DFT results

We ran DFT-r2SCAN on intermetallic ScZrZn3 [#63] and found that its states at the Fermi level is 0.74 per eV per atom.
When intermetallic ZrPdGa2 [#63] is calculated with DFT-r2SCAN, the states at the Fermi level is 0.46 per eV per atom.
We ran DFT-r2SCAN on Fe2MnGe (iron manganese germanide) [#216] and found that its states at the Fermi level is 0.57 per eV per atom.
When HfMoN2 [Pnma] is calculated with DFT-r2SCAN, the states at the Fermi level is 0.25 per eV per atom.
When Ag2PbBiF8 [P-1] is calculated with DFT-r2SCAN, the states at the Fermi level is 0.58 per eV per atom.
We ran DFT-r2SCAN on Mn3Al4Si2 (manganese aluminum silicide) [#5] and found that its states at the Fermi level is 0.42 per eV per atom.
We ran DFT-r2SCAN on MgAu5Ge (magnesium gold germanide) [#123] and found that its states at the Fermi level is 0.33 per eV per atom.
We ran DFT-r2SCAN on Au8In2Sb [P-1] and found that its states at the Fermi level is 0.30 per eV per atom.
We ran DFT-r2SCAN on intermetallic La3AuGa3 [#12] and found that its states at the Fermi level is 0.56 per eV per atom.
When SrPt2B [P6222] is calculated with DFT-r2SCAN, the states at the Fermi level is 0.48 per eV per atom.
We ran DFT-r2SCAN on intermetallic Ca4MgPd5 [#123] and found that its states at the Fermi level is 0.34 per eV per atom.
When La6Ge2SiSe3 [#12] is calculated with r2SCAN+rVV10, the states at the Fermi level is 0.16 per eV per atom.
When intermetallic Sr4ZnGa2 [#139] is calculated with DFT-r2SCAN, the states at the Fermi level is 0.57 per eV per atom.
We ran DFT-r2SCAN on intermetallic TiVRuAl [#216] and found that its states at the Fermi level is 0.77 per eV per atom.
We ran DFT-r2SCAN on intermetallic ZnIn2 [#140] and found that its states at the Fermi level is 0.37 per eV per atom.
We ran DFT-r2SCAN on MnPt5Ag2 [I4/mmm] and found that its states at the Fermi level is 0.60 per eV per atom.